Computed values

According to GFN1-xTB (tight binding), In6PAs5 [P3m1] has a cell volume per atom of 27.9 Å³/atom.

According to r²SCAN, HfNb2Si6 [C222] has a density of 6.559 g/cc, an avg. NN distance rNN of 2.592 Å, a lattice parameter a of 4.856 Å, a b of 8.354 Å, a c-axis lattice parameter of 6.650 Å and a ⟨d⟩ from the Nb site to its 10 NNs of 2.727 Å.

At the PET-MAD-S 1.6 (machine-learned potential) level, Bi2O2Te [I4/mmm] shows a lowest zone-center optical phonon frequency (negative if imaginary) of 32.51 cm^-1.

At the GGA-PBE level, ordered Ge0.25Si0.75 [P-4m2] shows a lattice parameter a of 3.919 Å, a c-axis lattice parameter of 5.541 Å, a density of 3.062 g/cc and an avg. NN distance rNN of 2.390 Å.

At the HSE06@PBE level, ordered Ge0.25Si0.75O2 [P3] ([1-100] axis strained uniaxially by -1.5%) shows a calculated direct gap Eg,dir of 6.723 eV.

At the MACE-MPA-0 (machine-learned potential) level, PbSi9 [I-4m2] shows a cell volume per atom of 22.2 Å³/atom.

According to HSE06, SiGe5N8 [Pm] (+2.25% shear strain between [010] and [001]) has a calculated direct gap Eg,dir of 3.659 eV.

At the CHGNet 0.3.0 (machine-learned potential) level, ordered Cd0.5Mg0.5S0.5Se0.5 [P3m1] ([1-100] axis strained uniaxially by +1.5%) shows an energy relative to the unstrained structure of 0.288 meV atom⁻¹ and an applied uniaxial stress (σ > 0 for tension) of 0.251 GPa.

According to GGA-PBEsol, ordered InP0.25As0.5Sb0.25 [Pm] has a calculated Eg of 0.00 eV.

According to GGA-PBE, NaInO2 [P3m1] (at 4 gigapascals) has a lattice parameter a of 3.492 Å, a c-axis lattice parameter of 5.910 Å, a density of 4.517 g/cc, an avg. NN distance rNN of 2.070 Å and a ⟨d⟩ from the Na site to its 4 NNs of 2.214 Å.

At the GGA-PBE level, HfWTi2O8 [P-4m2] (+3% biaxial strain in the (110) plane) shows a calculated Eg of 0.00 eV.

According to GGA-PBEsol, ThSbTe [P4/nmm] (remark: without LO-TO splitting) has a highest phonon wavenumber at q = 0 (without LO–TO splitting) of 155 cm^-1.